Calculations on Sb diffusion along the Σ5 (210)[001] symmetric tilt grain boundary in fcc Rh with RPBE (remark: the same calculation in r2SCAN missed its lab check) yield an Em of the Sb–vacancy complex on Rh sites, ∥ [001] of 1.38 eV, an Em of the Sb–vacancy complex on Rh sites, ∥ [1-20] of 1.92 eV, a diffusion barrier of the Sb interstitial or interstitialcy along [001] of 1.07 eV and a diffusion barrier of the Sb interstitial or interstitialcy along [1-20] of 1.57 eV.